{"formula": "TiSi2(001) (Strukturbericht C54, clean surface)", "case": "C atom (bonded to H and 2 C; 3.0 Å above the adsorbate-free surface's top heavy atom) of intact adsorbed pyridine, surface concentration Γ = 0.64 nm⁻²", "xc": "RPBE ΔSCF on r²SCAN+rVV10 geometries", "remark": "its lab check passed, but had no case like this; the thin slab distorts; the surface is metastable, as it has a lower form", "C 1s binding energy (referenced to the Fermi level, calibrated to one measured line) [eV]": 284.27}
{"formula": "clean (010)-oriented NiSi surface (Pnma convention, b shorter than a and c)", "case": "C atom (in C2H5; bonded to 2 H and C, and to Si of the surface; one of 2 alike) of reacted GaEt3 (split into C2H5Ga (on Ni) and 2 × C2H5 (on Si)), surface concentration Γ = 0.89 nm⁻²", "xc": "r²SCAN ΔSCF on r²SCAN+rVV10 geometries", "remark": "its lab check passed, but had no case like this; the thin slab distorts; the surface is metastable, as it has a lower form; other products may be lower", "C 1s binding energy (referenced to the Fermi level, calibrated to one measured line) [eV]": 283.73}
{"formula": "pristine TiN (100) facet", "case": "C atom (bonded to 2 H, C and S) of intact adsorbed EtSH, surface concentration Γ = 0.86 nm⁻²", "xc": "RPBE ΔSCF on r²SCAN+rVV10 geometries", "remark": "its lab check passed, but had no case like this; the hole is probably overscreened in this small cell", "C 1s binding energy (referenced to the Fermi level, calibrated to one measured line) [eV]": 286.42}
{"formula": "gaseous 1,3-diisopropyltriazene (Htriaz)", "case": "C atom (bonded to 3 H and C; C-C 1.52 Å; one of 2 alike), isolated molecule", "xc": "PBEsol ΔSCF on r²SCAN+rVV10 geometries", "C 1s CEBE (vs. vacuum, calibrated to one measured line) [eV]": 290.22, "C 1s chemical shift referenced to the carbon atom bonded to 4 H in the free CH4 molecule [eV]": -0.62}
{"formula": "Ru(0001), with a full layer of H in fcc hollows", "case": "C atom (in C3H7O; bonded to H, O and 2 C) of reacted acetone (turned into C3H7O (with H from the slab, on Ru)), coverage 0.99 per nm²", "xc": "PBEsol ΔSCF on r²SCAN+rVV10 geometries", "remark": "other products may be lower", "C 1s binding energy (referenced to the Fermi level, calibrated to one measured line) [eV]": 286.16}
{"formula": "α-cristobalite SiO2(101) with 4.9 single silanols per nm²", "case": "C atom (in C9H24HfN3; bonded to 2 H, N and C; one of 3 alike) of the adsorbed product of the step O-H* + Hf(NEtMe)4 → O-Hf(NEtMe)3* + HNEtMe, coverage 0.61 per nm²", "xc": "PBEsol ΔSCF on r²SCAN+rVV10 geometries", "remark": "its lab check passed, but had no case like this; the product may have lower forms", "carbon 1s ionisation energy referred to the adsorbate-free surface's vacuum level after calibration against a single measured line [eV]": 290.82}
{"formula": "pristine Rh(111)", "case": "C atom (in C4O4W; bonded to O and W; one of 3 alike) of reacted W(CO)6 (split into C4O4W (on Rh) and 2 × CO (on Rh)), surface concentration Γ = 1.01 nm⁻²", "xc": "r²SCAN ΔSCF on r²SCAN+rVV10 geometries", "remark": "its lab check passed, but had no case like this; other products may be lower", "C 1s binding energy (referenced to the Fermi level, calibrated to one measured line) [eV]": 285.36}
{"formula": "0.25 ML O(fcc)/Ir(111)-(2×2)", "case": "C atom (bonded to 4 C) of intact adsorbed dicobalt hexacarbonyl tert-butylacetylene, surface concentration Γ = 0.98 nm⁻²", "xc": "PBEsol ΔSCF on r²SCAN+rVV10 geometries", "remark": "its lab check passed, but had no case like this; at best metastable, as a reacted form is lower", "C 1s binding energy (referenced to the Fermi level, calibrated to one measured line) [eV]": 285.09}